1. InGaZnO4 quenched into the amorphous state at 270 K ps⁻¹, Ga atom (bonded to 4 O at 1.83 to 1.88 Å), quenched structure 4, no defects: r²SCAN (remark: such values missed their lab check; a learned potential made the glass) ⁷¹Ga QCC (C_Q) -17.7 MHz, asymmetry ηQ of the quadrupole coupling tensor 0.19
2. hydroxylated (-111) surface of monoclinic HfO2 with 2.3 terminal and 2.3 bridging OH groups per nm², Cl atom (in Cl3Si; bonded to Si, and to Hf of the surface; one of 2 alike) of reacted SiCl4 (split into Cl3Si (on Hf and O) and Cl (on Hf)), surface coverage 0.76 nm⁻²: HSE06 ΔSCF on r2SCAN+rVV10 geometries (remark: not checked against measurements; other products may be lower) ΔBE(Cl 2p3/2) vs. Cl bonded to Si in SiCl4(g) -1.94 eV
3. O2 adsorbed on Ru(0001) precovered with 2.0 tmm per nm², 1.02 nm² cell, tmm: trimethylenemethane: RPBE//rev-vdW-DF2 (remark: the same calculation in rev-vdW-DF2 missed its lab check on clean surfaces; an adsorbed state may be short-lived; it may split as it lands) chemisorption or physisorption energy (negative if bound) -1.51 eV
4. zinc-blende AlAs in F-43m, Se on As's site, charge +1, no free-carrier scattering: PBEsol (partly with r2SCAN force constants) + T-matrix and Boltzmann transport (remark: the same calculation in r2SCAN missed its lab check on dopants that give free carriers; the defect's scattering is probably a little low; the change in the bonds probably reaches beyond the atoms calculated) phonon thermal conductivity at 300 K and a defect density of 1 × 10¹⁷ cm⁻³ 70.5 W/m-K, phononic thermal conductivity at 300 K with 1 × 10¹⁸ defects per cubic centimeter 70.5 W/m-K, lattice heat conductivity for 1 × 10¹⁹ defects per cubic centimeter at 300 K 69.8 W/m-K, κL at 300 K with 1 × 10²⁰ defects/cm³ 64.6 W/m-K, κL at 300 K with 1 × 10²¹ defects/cm³ 43.3 W/m-K
5. rhodium silicide in P2_13, interstitial rhodium (Rh_i): r2SCAN + transition-state theory with r2SCAN vibrations (remark: this method missed its lab check on diffusion in compounds) log₁₀ of the defect's own diffusivity (cm²/s, not multiplied by defect concentration) at 300 °C -11.7
6. Al + Kr system (two neutral atoms in free space), CM-frame energies, classical scattering off the repulsive wall of the lowest electronic state found: scalar-relativistic ωB97M-V (remark: not checked against measurements) momentum-transport cross section for collisions at 100 eV 3.80 Å², momentum-transport cross section for collisions at 300 eV 2.06 Å², momentum-transport cross section for collisions at 1000 eV 1.00 Å², momentum-transport cross section for collisions at 3000 eV 0.457 Å²
7. thermal ALD of MoSi2 on Si-terminated tetragonal MoSi2(112) from MoF5, then Si3H8, doses: 10 Pa for 2 s then 100 Pa for 10 s, with 5 s purges: a mean-field microkinetic model on optB88-vdW//rev-vdW-DF2 (worse than guessing on published processes) (remark: this model missed its lab check; growth from the precursor alone may be false; saturation is unsure, as dense layers rebuild the surface; a dose's limit may be the assumed depth at some temperatures; near this end, growth that counts as self-limited may still rise with the dose) onset temperature of the ALD window in a scan from 50 to 400 °C 325 °C, maximum deposition temperature within the ALD window, scanned from 50 to 400 °C 400 °C
8. the reaction Mo(PF2)(PF3)2* → Mo(PF2)(PF3)* + PF3* on Mo(110): harmonic transition-state theory on RPBE//rev-vdW-DF2 (remark: further bonds break past the saddle) base-10 logarithm of the forward reaction rate constant in s⁻¹ at 200 °C 6.8, base-10 logarithm of the forward reaction rate constant in s⁻¹ at 300 °C 7.8, base-10 logarithm of the forward reaction rate constant in s⁻¹ at 400 °C 8.5, log10 of the reverse rate constant in s⁻¹ at 300 °C, per site at unit coverages 1.7